Calculated properties

Formula, System, Theory, Remark, Result
a stack of SiO2 on Si(110) (model 2), interface 2, DFT-HSE06, one small model of the interface; this method missed its lab check, "valence band discontinuity, E_v(Si) − E_v(amorphous SiO₂) 3.70 eV; CBO, CBM of a-SiO₂ minus CBM of Si 2.64 eV"
stack of La-doped HfO2/SiO2 on Si(001), "interface 3, the second interface of SiO2 with HfO2", DFT-HSE06, one small model of the interface; this method missed its lab check, "VBO, E_VBM(a-SiO₂) − E_VBM(a-HfO₂) -0.96 eV; electron barrier height from the amorphous SiO₂ CBM to the amorphous HfO₂ CBM -0.96 eV"
stack of SiO2 on Si0.75Ge0.25(001) strained to Si, interface 1, HISS, one small model of the interface; the alloy is an ordered stand-in; the same calculation in HSE06 missed its lab check, VBO (VBM of Si₀.₇₅Ge₀.₂₅ minus VBM of amorphous SiO₂) 4.27 eV; conduction band edge offset between Si₀.₇₅Ge₀.₂₅ and amorphous SiO₂ (positive when the Si₀.₇₅Ge₀.₂₅ edge is lower) 3.10 eV
stack of pseudomorphic Si on Si0.75Ge0.25(001), interface 2, TASK, the same calculation in HSE06 missed its lab check, valence band offset (VBM of Si0.75Ge0.25 less that of Si) 0.13 eV
stack of Al2O3 on In0.5Ga0.5As(110), "interface 2, the lower (110) face of In0.5Ga0.5As against Al2O3", TASK, one small model of the interface; the alloy is an ordered stand-in; the same calculation in HSE06 missed its lab check, VBO (VBM of In₀.₅Ga₀.₅As minus VBM of amorphous Al₂O₃) 2.85 eV; conduction band edge offset between In₀.₅Ga₀.₅As and amorphous Al₂O₃ (positive when the In₀.₅Ga₀.₅As edge is lower) 2.44 eV
stack of SiO2 on the polar faces of 4H-SiC (model 2), "interface 1, the Si face, (0001), of 4H-SiC against SiO2", DFT-HSE06, one small model of the interface; this method missed its lab check, valence band offset (VBM of 4H-SiC less that of amorphous SiO2) 2.24 eV; conduction band offset (CBM of amorphous SiO2 less that of 4H-SiC) 2.10 eV
stack of nitrided GeO2 on Ge(001), interface 2, DFT-r2SCAN, one small model of the interface; the same calculation in HSE06 missed its lab check, "valence band discontinuity, E_v(Ge) − E_v(amorphous GeO₂) 2.65 eV; CBO, CBM of a-GeO₂ minus CBM of Ge 1.02 eV"
a stack of amorphous Al2O3 on monolayer MoS2, interface 1, HISS, one small model of the interface; the same calculation in HSE06 missed its lab check, valence band offset (VBM of monolayer MoS2 less that of amorphous Al2O3) 1.06 eV; conduction band offset (CBM of amorphous Al2O3 less that of monolayer MoS2) 3.31 eV
a-ZrO₂/a-Al₂O₃ stack, interface 1, HISS, one small model of the interface; the same calculation in HSE06 missed its lab check, "VBO, E_VBM(a-ZrO₂) − E_VBM(a-Al₂O₃) 0.12 eV; electron barrier height from the amorphous ZrO₂ CBM to the amorphous Al₂O₃ CBM 0.53 eV"